Simulation summary

formula  symmetry  case  method  remark  ΔE_sub [eV]
Al1 C2 Hf4 Sb1  P-6m2, #187  Bi_Sb, 1 in every 4 substituted  mBEEF  doubtful: it includes the strain energy of another functional's geometry  0.74
ordered Cd0.4Zn0.6S  C2, #5  Al_Zn (site 2 of 2), 1 in every 9 substituted  r²SCAN  -  0.78